First-principles data

With r²SCAN, we obtain for K2Zn2O3 (potassium zinc oxide) (C2/m) a hole mass (along b) of 0.77 m_e, a hole mass (at 22° from the normal to the ab plane) of 8.1 m_e and a hole mass (at 2° from [10−1]) of 26 m_e.

With r²SCAN, we obtain for MgCoCrS4 (magnesium cobalt chromium sulfide) (Imma) a hole mass (along b) of 2.2 m_e, a hole mass (along a) of 8.4 m_e and a hole mass (along c) of 8.8 m_e.

Calculations on Cs4RbCl5 (I4/mmm) with r2SCAN+rVV10 yield a hole mass (in the ab plane) of 3.2 m_e and a hole mass (along c) of 32 m_e.

With r²SCAN, we obtain for SrMg3TiN4 (I41/a) a hole mass (in the ab plane) of 2.3 m_e and a hole mass (along c) of 3.2 m_e.

With r²SCAN, we obtain for BiB2O4(OH) (P31) a hole mass (in the ab plane) of 6.7 m_e and a hole mass (along c) of 1.0 m_e.

With r2SCAN+rVV10, we obtain for C4H20I8N2O4Sb2 (P21/c) a hole mass (at 3° from [10−1]) of 0.56 m_e, a hole mass (along b) of 0.58 m_e and a hole mass (at 24° from the normal to the bc plane) of 0.80 m_e.

With r²SCAN, we obtain for Rb2NaBO3 (C2) a hole mass (at 3° from the normal to the bc plane) of 33 m_e.

With r²SCAN, we obtain for LaNdS2F2 (P4mm) a hole mass (in the ab plane) of 1.3 m_e and a hole mass (along c) of 1.5 m_e.